[HSE06] O5 S1 Y4 (P-3m1, trigonal): volume per atom = 14.8 Å^3/atom
[r²SCAN] (331) Co1 Ga1 Mn1 V1 surface (F-43m, cubic): surface energy = 1.99 J/m²
[r²SCAN] K2Na2BeP2 (C2/m): enthalpy of formation = -0.53 eV per atom
[r²SCAN] Al1 B12 Mg2 Nb3 (P6/mmm, hexagonal): net magnetic moment μ = 0.00 Bohr magnetons per atom
[isotropic Eliashberg theory in r²SCAN] LiPdH (P4/mmm): isotropic Migdal–Eliashberg critical temperature = 0.5 K
[r²SCAN+rVV10] Li3 N1 O4 (P6_3/mmc, hexagonal): volume per atom = 10.0 Å^3/atom
[r²SCAN] O4 Tl3 V1 (P6_3, hexagonal): ε∞ (r2SCAN) = 5.21
[HSE06] Be2TeSe (I-42d): volume per atom = 19.6 Å^3/atom